r2SCAN meta-GGA run on V4C3H in R-3m, No. 166 finished: shear modulus = 181 GPa, Young's modulus = 445 GPa
r2SCAN meta-GGA run on PtAg4 in R-3m finished: shear modulus = 41 GPa, Young's modulus = 110 GPa